DFT results

Formula, Symmetry, Method, Mixing energy relative to Cu₂HgSnTe₄ and Cu₂HgSnSe₄ in the I-42m structure [meV/atom]
SnHgCu₂Te₂Se₂, Fmm2, HISS, 17.80